Simulation summary

With DFT-r2SCAN, we obtain for Ba2RhHfO6 in Fm-3m a σ_abs/V for a small spherical nanoparticle in water at λ = 400–700 nm of 3.6 μm²/μm³ and a σ_abs/V for a small spherical nanoparticle in water at λ = 700–1350 nm of 0.91 μm²/μm³.

Calculations on orthorhombic Zr3ZnC in Cmmm with DFT-r2SCAN yield a σ_abs/V for a small spherical nanoparticle in water at λ = 400–700 nm of 17 μm²/μm³ and a σ_abs/V for a small spherical nanoparticle in water at λ = 700–1350 nm of 5.1 μm²/μm³.

Calculations on tetragonal Ti8Ni3Pd in P4/mmm with DFT-r2SCAN yield a σ_abs/V for a small spherical nanoparticle in water at λ = 400–700 nm of 15 μm²/μm³ and a σ_abs/V for a small spherical nanoparticle in water at λ = 700–1350 nm of 4.0 μm²/μm³.

With r²SCAN+rVV10, we obtain for rhombohedral BaSrZnAl in R3m a σ_abs/V for a small spherical nanoparticle in water at λ = 400–700 nm of 43 μm²/μm³ and a σ_abs/V for a small spherical nanoparticle in water at λ = 700–1350 nm of 6.6 μm²/μm³.

Calculations on tetragonal Y2Rh3IrSi4 in P-4m2 with DFT-r2SCAN yield a σ_abs/V for a small spherical nanoparticle in water at λ = 400–700 nm of 20 μm²/μm³ and a σ_abs/V for a small spherical nanoparticle in water at λ = 700–1350 nm of 6.9 μm²/μm³.

With DFT-r2SCAN, we obtain for tetragonal Hf2TiPd in P4/mmm a σ_abs/V for a small spherical nanoparticle in water at λ = 400–700 nm of 19 μm²/μm³ and a σ_abs/V for a small spherical nanoparticle in water at λ = 700–1350 nm of 4.4 μm²/μm³.

With DFT-r2SCAN, we obtain for tetragonal BaRh2In2 in I4/mmm a σ_abs/V for a small spherical nanoparticle in water at λ = 400–700 nm of 24 μm²/μm³ and a σ_abs/V for a small spherical nanoparticle in water at λ = 700–1350 nm of 5.7 μm²/μm³.

With DFT-r2SCAN, we obtain for Ni6ZnAl in P4/mmm a σ_abs/V for a small spherical nanoparticle in water at λ = 400–700 nm of 17 μm²/μm³ and a σ_abs/V for a small spherical nanoparticle in water at λ = 700–1350 nm of 3.4 μm²/μm³.

With DFT-r2SCAN, we obtain for orthorhombic Pd3Sn2P in Cmc21 a σ_abs/V for a small spherical nanoparticle in water at λ = 400–700 nm of 14 μm²/μm³ and a σ_abs/V for a small spherical nanoparticle in water at λ = 700–1350 nm of 4.5 μm²/μm³.

With DFT-r2SCAN, we obtain for tetragonal Zr3Tc2Cu in P4/mmm a σ_abs/V for a small spherical nanoparticle in water at λ = 400–700 nm of 9.3 μm²/μm³ and a σ_abs/V for a small spherical nanoparticle in water at λ = 700–1350 nm of 5.8 μm²/μm³.

Calculations on tetragonal VCuGe2 in P4/nmm with DFT-r2SCAN yield a σ_abs/V for a small spherical nanoparticle in water at λ = 400–700 nm of 9.6 μm²/μm³ and a σ_abs/V for a small spherical nanoparticle in water at λ = 700–1350 nm of 2.5 μm²/μm³.

Calculations on tetragonal FeCuZn in I4mm with DFT-r2SCAN yield a σ_abs/V for a small spherical nanoparticle in water at λ = 400–700 nm of 23 μm²/μm³ and a σ_abs/V for a small spherical nanoparticle in water at λ = 700–1350 nm of 4.3 μm²/μm³.

With DFT-r2SCAN, we obtain for tetragonal Mg2Rh5GeB2 in P4/mbm a σ_abs/V for a small spherical nanoparticle in water at λ = 400–700 nm of 15 μm²/μm³ and a σ_abs/V for a small spherical nanoparticle in water at λ = 700–1350 nm of 6.2 μm²/μm³.

With DFT-r2SCAN, we obtain for tetragonal ZnGaAl2 in P4/mmm a σ_abs/V for a small spherical nanoparticle in water at λ = 400–700 nm of 2.8 μm²/μm³ and a σ_abs/V for a small spherical nanoparticle in water at λ = 700–1350 nm of 1.1 μm²/μm³.

Calculations on orthorhombic PdSe2 in Cmce with r²SCAN+rVV10 yield a σ_abs/V for a small spherical nanoparticle in water at λ = 400–700 nm of 14 μm²/μm³ and a σ_abs/V for a small spherical nanoparticle in water at λ = 700–1350 nm of 3.8 μm²/μm³.

With DFT-r2SCAN, we obtain for orthorhombic CaRh2B2 in Fddd a σ_abs/V for a small spherical nanoparticle in water at λ = 400–700 nm of 15 μm²/μm³ and a σ_abs/V for a small spherical nanoparticle in water at λ = 700–1350 nm of 5.7 μm²/μm³.

Calculations on tetragonal Rh5In4Ga in P4/mmm with DFT-r2SCAN yield a σ_abs/V for a small spherical nanoparticle in water at λ = 400–700 nm of 19 μm²/μm³ and a σ_abs/V for a small spherical nanoparticle in water at λ = 700–1350 nm of 6.5 μm²/μm³.

Calculations on hexagonal Hf3CoPd2Zn3 in P-62m with DFT-r2SCAN yield a σ_abs/V for a small spherical nanoparticle in water at λ = 400–700 nm of 12 μm²/μm³ and a σ_abs/V for a small spherical nanoparticle in water at λ = 700–1350 nm of 3.8 μm²/μm³.

Calculations on rhombohedral Pd6Zn in R-3m with DFT-r2SCAN yield a σ_abs/V for a small spherical nanoparticle in water at λ = 400–700 nm of 19 μm²/μm³ and a σ_abs/V for a small spherical nanoparticle in water at λ = 700–1350 nm of 4.1 μm²/μm³.

With DFT-r2SCAN, we obtain for tetragonal Ba2Zn3Al4Si in P-4m2 a σ_abs/V for a small spherical nanoparticle in water at λ = 400–700 nm of 13 μm²/μm³ and a σ_abs/V for a small spherical nanoparticle in water at λ = 700–1350 nm of 6.1 μm²/μm³.

With DFT-r2SCAN, we obtain for Sr2CuZn4Si3 in P-4m2 a σ_abs/V for a small spherical nanoparticle in water at λ = 400–700 nm of 12 μm²/μm³ and a σ_abs/V for a small spherical nanoparticle in water at λ = 700–1350 nm of 8.2 μm²/μm³.

Calculations on tetragonal LaYAs2 in P4/mmm with r²SCAN+rVV10 yield a σ_abs/V for a small spherical nanoparticle in water at λ = 400–700 nm of 11 μm²/μm³ and a σ_abs/V for a small spherical nanoparticle in water at λ = 700–1350 nm of 4.3 μm²/μm³.

With DFT-r2SCAN, we obtain for cubic TiWMn2 in Fm-3m a σ_abs/V for a small spherical nanoparticle in water at λ = 400–700 nm of 6.4 μm²/μm³ and a σ_abs/V for a small spherical nanoparticle in water at λ = 700–1350 nm of 1.8 μm²/μm³.

Calculations on MgGa5 in Cmmm with DFT-r2SCAN yield a σ_abs/V for a small spherical nanoparticle in water at λ = 400–700 nm of 2.6 μm²/μm³ and a σ_abs/V for a small spherical nanoparticle in water at λ = 700–1350 nm of 0.75 μm²/μm³.

With DFT-r2SCAN, we obtain for BiPt2O4 in I41/a a σ_abs/V for a small spherical nanoparticle in water at λ = 400–700 nm of 8.9 μm²/μm³ and a σ_abs/V for a small spherical nanoparticle in water at λ = 700–1350 nm of 16 μm²/μm³.

Calculations on monoclinic Mg2Pd4Sn3 in C2/m with DFT-r2SCAN yield a σ_abs/V for a small spherical nanoparticle in water at λ = 400–700 nm of 24 μm²/μm³ and a σ_abs/V for a small spherical nanoparticle in water at λ = 700–1350 nm of 6.6 μm²/μm³.

With DFT-r2SCAN, we obtain for Sc4GeAs2P in P2/m a σ_abs/V for a small spherical nanoparticle in water at λ = 400–700 nm of 14 μm²/μm³ and a σ_abs/V for a small spherical nanoparticle in water at λ = 700–1350 nm of 9.1 μm²/μm³.

With r²SCAN+rVV10, we obtain for orthorhombic In2BiTe in Cmcm a σ_abs/V for a small spherical nanoparticle in water at λ = 400–700 nm of 13 μm²/μm³ and a σ_abs/V for a small spherical nanoparticle in water at λ = 700–1350 nm of 4.8 μm²/μm³.

With DFT-r2SCAN, we obtain for tetragonal Nb2Pd9Ga in P4/mmm a σ_abs/V for a small spherical nanoparticle in water at λ = 400–700 nm of 8.8 μm²/μm³ and a σ_abs/V for a small spherical nanoparticle in water at λ = 700–1350 nm of 2.5 μm²/μm³.

With DFT-r2SCAN, we obtain for rhombohedral Ca3Mg2Ni7 in R-3m a σ_abs/V for a small spherical nanoparticle in water at λ = 400–700 nm of 22 μm²/μm³ and a σ_abs/V for a small spherical nanoparticle in water at λ = 700–1350 nm of 5.0 μm²/μm³.

With DFT-r2SCAN, we obtain for tetragonal Ca5Zn4Ga in P4/mmm a σ_abs/V for a small spherical nanoparticle in water at λ = 400–700 nm of 31 μm²/μm³ and a σ_abs/V for a small spherical nanoparticle in water at λ = 700–1350 nm of 6.5 μm²/μm³.

With DFT-r2SCAN, we obtain for Sr2YScS4 in P2/m a σ_abs/V for a small spherical nanoparticle in water at λ = 400–700 nm of 16 μm²/μm³ and a σ_abs/V for a small spherical nanoparticle in water at λ = 700–1350 nm of 31 μm²/μm³.